Simulation summary

At the PBE0-D3(BJ) level, the gas-phase reaction Rh(Me-amd)(CO)2 + NH3 → Rh(NH2)(CO)2 + HMe-amd (Me-amd: N,N'-dimethylacetamidinato) (remark: not checked against measurements; the saddle lies below the separated products; the reactants first form a complex; the barrier from the reactants' complex may be much higher) shows a H$_{TS}$ − ΣH(separated reactants) at 298 K, one step of -20.2 kJ mol⁻¹ and a S(TS) − ΣS(separated reactants) at 298 K and 1 bar, one step of -170 J/(mol K). According to ωB97M-V//ωB97X-D3(BJ), gaseous Nb(NtBu)(NEt2)2 (name: (tert-butylimido)bis(diethylamido)niobium) has a Nb(4d) character of the hole left by vertical ionisation of 67 %, a Nb(5s) character of the hole left by vertical ionisation of 24 %, a N(2p) character of the hole left by vertical ionisation of 4 % and a root-mean-square radius of the orbital emptied on vertical ionisation of 1.6 angstrom. According to r²SCAN+rVV10, fluorinated rutile SnO2(110), with 4.7 terminal F and 4.7 bridging F per nm², after adsorbing 4.7 HF per nm² (1.29 nm² cell) (remark: a rebuilt layer, which a real surface needn't reach; from a provisional projection; sensitive to the slab's thickness) has an ICOHP(H-O), mean for added H bonded to 1 O of -9.01 eV and an ICOBI-derived mean bond order of H–O bonds formed by added H having 1 O in the first coordination shell of 0.70. At the LAK ΔSCF on r²SCAN geometries level, an O atom (neighbours In at 2.10 Å (which has 5 O), In at 2.21 Å (6 O), In at 2.21 Å (6 O); 2.48 Å from the defect) at an O vacancy (charge +2; the missing O was bonded to 3 In; nearest metals In at 2.5 Å, In at 2.7 Å, In at 2.8 Å, In at 2.9 Å and In at 3.6 Å) in In$_{2}$O$_{3}$ in the amorphous state (remark: not checked against measurements; a learned potential made the glass; without the cell's charged background, about 0.2 eV higher per unit of positive charge) shows an E$_{B}$(O 1s) − ⟨E$_{B}$(O 1s, defect-free film)⟩ of -0.51 eV. According to optB88-vdW//r²SCAN+rVV10, an inhibitor layer of butylsilane (bound by SiH3(nBu) → SiC4H11* + ½ H2) on bare TiN(100) (1.78 nm² cell) (remark: r2SCAN+rVV10 missed its lab check on layers' densities and losses; its electronic state is in doubt; the full layer is unfavourable at 200 °C and 100 Pa) has a saturation coverage, until sites run out or further molecules gain over 0.5 eV less than the first of 5.6 molecules per nm². At the ωB97M-V//PBE0-D3(BJ) level, the gas-phase reaction SiMe3(O2CH) → SiMe3 + O2CH (remark: not checked against measurements) shows a ΔH$_{diss}$(298 K) of the bond of 532.2 kJ mol⁻¹, a reaction free energy at 298 K and 1 bar of 480 kJ mol⁻¹, a reaction free energy at 500 K and 1 bar of 444 kJ mol⁻¹ and a reaction free energy at 700 K and 1 bar of 407 kJ mol⁻¹. At the PBEsol on rescaled r²SCAN geometries level, a free-standing (100) slab, 0.67 nm thick, of NbP (I4$_{1}$md) (4-monolayer film, J ∥ [001], 300 K) (remark: not checked against measurements) shows a ballistic conductance divided by width (G$_{b}$/W) of 2.36 G₀/nm, a specific ballistic conductance G$_{b}$/A of 0.275 ×10¹⁵ S/m², a ballistic conductance per unit area normalised by its bulk value of 10.2 and a σ/σ$_{bulk}$ (same constant τ) of 8.32. According to PBE0-D3(BJ)/SMD//B3LYP-D4, HF$_{2}$⁻-induced splitting of SiH$_{2}$(OH)-GeH$_{3}$ (SiGe model cluster) at its Si–Ge bond under aqueous conditions (plus 3 explicit H2O, etchant conc. 1 M, proceeding associatively) (remark: this method missed its lab check; the change with temperature is unreliable; ωB97M-V's barriers for Ge and SiGe are far above those from measured etch rates) has a log10 k (Eyring, per bond, k in s⁻¹, 80 °C, 1 M etchant) of 3.8. At the hybrid DFT (HSE06) level, ruthenium ad-atom on a single freestanding sheet of 2H-phase MoTe$_{2}$ (remark: the same atoms are lower as another defect; such values missed their lab check) shows a (+1/0) defect level above the top of the valence band of 0.55 eV, a (+1/0) defect level below the bottom of the conduction band of 1.02 eV, a vacuum-aligned ε(+1/0) of -4.67 eV, a (0/−1) defect level above the top of the valence band of 1.40 eV, a (0/−1) defect level below the bottom of the conduction band of 0.17 eV and a vacuum-aligned ε(0/-1) of -3.82 eV. According to HSE06 at r²SCAN's lattice, an O$_{\mathrm{i}}$ center in baddeleyite-type HfO$_{2}$ (C1-symmetric defect with net charge +2) has an average O–O bond length over 2 bonds to the defect O of 1.434 angstrom. At the RPBE//rev-vdW-DF2 level, Mo(cyclo[CCHCHCHCHCH]) adsorbed on Si-terminated Mo5Si3(110) (remark: the same calculation in rev-vdW-DF2 missed its lab check) shows an energy of formation from Mo(s), CH$_{4}$(g) and H$_{2}$(g) of 8.01 eV. According to r²SCAN+rVV10, a C atom (in C6H16HfN2; bonded to 2 H, N and C; one of 2 alike) of the adsorbed product of the step O-H* + O-Hf(NEtMe)3* → (O)2Hf(NEtMe)2* + HNEtMe (earlier: Hf(NEtMe)4 binds at O-H and loses NEtMe as HNEtMe) on amorphous SiO$_{2}$ with 4.1 OH groups/nm² (surface coverage 0.69 nm⁻²) (remark: one small patch, and a learned potential made the glass; the surface is metastable, as it has a lower form; the product may have lower forms) has a minimum bond distance r$_{min}$(C–H) of 1.09 angstrom, a longest C–H bond length of 1.10 angstrom, a C-N bond distance of 1.45 angstrom, a d_C-C of 1.53 angstrom and a vertical offset Δz from the highest non-H atom of the pre-adsorption surface of 3.1 angstrom.